DFT results

Q: What does PBEsol (partly with r2SCAN force constants) + T-matrix and Boltzmann transport give for Er at the Hf position (Er_{Hf}) in monoclinic hafnium oxide (P2_1/c) (charge -1, no free-carrier scattering, 1e20 defects/cm³, 300 K, relaxation-time approximation) (remark: the same calculation in r2SCAN missed its lab check on dopants that give free carriers; the defect's scattering is probably a little low; the host's anharmonic force constants fit less well than usual)?
A: The upper cutoff frequency for 50% of the cumulative phonon thermal conductivity is 2.3 THz and the phonon mean free path (MFP) at which cumulative κ reaches 50% of the total is 42 nm.

Q: What does r2SCAN + T-matrix and Boltzmann transport give for La at the Si position (La_{Si}) in 4H-silicon carbide (4H polytype, quasi-cubic (k) Si site, neutral, 1 unpaired electron, 1e20 defects/cm³, 300 K, relaxation-time approximation) (remark: this method missed its lab check; leaves out scattering by the defect's spin or reorientation)?
A: The upper cutoff frequency for 50% of the cumulative phonon thermal conductivity is 6.1 THz and the phonon mean free path (MFP) at which cumulative κ reaches 50% of the total is 87 nm.